| Compound | Space group | Case | Method | Remark | Result |
|---|---|---|---|---|---|
| K3ZnF6 | I4/m, No. 87 | substitutional barium on the potassium site (BaK) (8-fold site), sublattice concentration 1/9 | r²SCAN | - | density of electronic states g(E) within roughly 0.4 eV on either side of the Fermi level 0.529 states/eV per atom |
| CoAu3Ni3 | Imm2 | - | HSE06 | doubtful: the cells may be in different spin or electronic states, so their differences needn't come from the stated change | density of electronic states g(E) within roughly 0.4 eV on either side of the Fermi level 0.262 states/eV per atom; spin polarization near the Fermi level -23.68 % |